First-principles data

PBE0@PBE gives a two-dimensional structure of ordered SnS1.5Se0.5 (No. 8) (layer number N = 1) a calculated direct band gap of 2.595 eV.
HSEsol predicts that Sb2S3 (No. 166) has a calculated direct band gap of 0.480 eV. As measured, Sb2S3 (Pnma) has a smallest direct gap of 1.72 eV (single crystal, optical absorption).